- Zn2TiGeN4 (I-4): r2SCAN meta-GGA crystallographic density Dx 5.46 g/cc, energy above the lowest-energy combination of other phases 26 meV atom⁻¹, cohesive energy (E_coh) 4.49 eV/atom
- MoVTiN3 (R3): r2SCAN meta-GGA crystallographic density Dx 7.01 g/cc, energy above the lowest-energy combination of other phases 11 meV atom⁻¹, cohesive energy (E_coh) 6.16 eV/atom, density of states at the Fermi level 0.06 per eV per atom
- Ag4CrF7 (P21): r2SCAN meta-GGA crystallographic density Dx 6.11 g/cc, energy above the lowest-energy combination of other phases 18 meV atom⁻¹, cohesive energy (E_coh) 3.58 eV/atom
- GaRu2Tm2DyGe2 (Cmcm): r2SCAN meta-GGA crystallographic density Dx 9.67 g/cc, energy above the lowest-energy combination of other phases 54 meV atom⁻¹, density of states at the Fermi level 0.50 per eV per atom
- Mo2Nb2N3 (I4/mmm): r2SCAN meta-GGA crystallographic density Dx 8.77 g/cc, energy above the lowest-energy combination of other phases 160 meV atom⁻¹, cohesive energy (E_coh) 6.26 eV/atom, density of states at the Fermi level 0.60 per eV per atom
- Pr2IrCu (P21/m): DFT (PBEsol) crystallographic density Dx 9.57 g/cc, energy above the lowest-energy combination of other phases 41 meV atom⁻¹, density of states at the Fermi level 0.62 per eV per atom
- Mg4CdIn2Ga4O24P4 (C2/m): r2SCAN+rVV10 crystallographic density Dx 4.84 g/cc, energy above the lowest-energy combination of other phases 47 meV atom⁻¹, cohesive energy (E_coh) 5.21 eV/atom
- PaGaCs2Se5 (C2/m): r2SCAN+rVV10 crystallographic density Dx 5.09 g/cc, energy above the lowest-energy combination of other phases 88 meV atom⁻¹, cohesive energy (E_coh) 4.12 eV/atom
- CoBiO4 (P2/c): r2SCAN+U crystallographic density Dx 8.47 g/cc
- Hf2Sc3B4N3 (R-3m): r2SCAN meta-GGA crystallographic density Dx 7.47 g/cc, energy above the lowest-energy combination of other phases 99 meV atom⁻¹, cohesive energy (E_coh) 6.85 eV/atom, density of states at the Fermi level 0.17 per eV per atom
- Mn8Sb16O33 (Pm): r2SCAN+U crystallographic density Dx 5.25 g/cc, energy above the lowest-energy combination of other phases 31 meV atom⁻¹
- AlMo6Ti2 (P-3m1): r2SCAN meta-GGA crystallographic density Dx 8.22 g/cc, cohesive energy (E_coh) 5.32 eV/atom, density of states at the Fermi level 0.742 per eV per atom